Simulation summary

crystal & symmetry & system & functional & result \\
\hline
HfTa$_4$VC$_4$ & R$\bar{3}$m & neutral v$_{\mathrm{Ta}}$ defect (site 1 of 2), simulation box of 40 atoms & PBEsol & density of states within about 0.4 eV of the Fermi level 0.376 states/eV per atom \\
La$_3$InO & R$\bar{3}$m & Ge$_{\mathrm{In}}$ defect, 1-in-7 replacement & PBEsol & substitution energy -0.10 eV \\